DFT results

compound  case  theory  remark  result
H_i near the a-SiO₂/a-InGaZnO₄ interface  within amorphous SiO₂, 0.6 Å off interface 2, attached to 1 O in charge state q = +1, to 1 Si in charge state q = -1  TASK  one site in one model; its depth differs with its charge; the same calculation in HSE06 missed its lab check  ε(+1/-1) − E_VBM, a-InGaZnO₄ 2.46 eV
H_i near the a-Al₂O₃/a-InGaZnO₄ interface  within amorphous InGaZnO₄, 4.5 Å off interface 1, attached to 1 O in charge state q = +1, to 1 Ga in charge state q = -1  TASK  one site in one model; a metastable level in HSE06; the H stays a proton, with its electrons on the stack's own atoms; the same calculation in HSE06 missed its lab check  ε(0/-1) − E_VBM, a-InGaZnO₄ 1.29 eV